With PBEsol, we obtain for the (001) surface of Mn2Fe3 (Fmmm) (9.9 Å film) a surface energy of 3.00 J/m2.

Calculations on substitutional P on the C site (P<sub>C</sub>) in Al<sub>2</sub>CS (R3m, #160) (-3.6% biaxial strain in the (0001) plane (indexed on the ordered cell), 1 in 7) with PBEsol (remark: doubtful: it includes the strain energy of another functional's geometry) yield a substitution energy of -0.12 eV.

With PBE, we obtain for Heusler LiNi<sub>2</sub>Sn (110) (film 6.4 angstroms in thickness) a mean distance to the nearest neighbour of 2.484 Å, a distance between the film's outermost nuclei of 4.622 Å and a shortest distance between two atoms of 2.317 Å.

As measured, InP (phase not stated) has an ionisation energy of 5.69 eV (photothreshold). Calculations on the (10-10) surface of wurtzite InP (P63mc) (10.8 Å film) with HSE06 yield an ionization potential of 5.53 eV.